Calculated properties

Compound & Symmetry & Theory & Remark & Result \\
\hline
Si$_{5}$O$_{4}$Se$_{6}$ & I$\bar{4}$ & r²SCAN & - & magnetization M 0.00 μB per atom \\
Na$_{3}$YIn$_{2}$S$_{6}$ & C2/m & r²SCAN & - & magnetization M 0.00 μB per atom \\
Ag$_{4}$GaTa$_{3}$O$_{12}$ & R$\bar{3}$ & r²SCAN & - & magnetization M 0.10 μB per atom \\
NaNi$_{6}$In$_{13}$(112) slab & I$\bar{4}$m2 & r²SCAN & on the NaIn3 side of (112), C next to Ni, O to In and Na & r2SCAN CO$_{2}$(g) dissociative chemisorption barrier 0.04 eV; dissociation barrier of adsorbed CO$_{2}$ (r2SCAN) 0.51 eV; r2SCAN saddle-point energy for CO$_{2}$ dissociation 0.04 eV; final-state energy for CO$_{2}$ dissociation onto adjacent sites (r2SCAN) -0.74 eV \\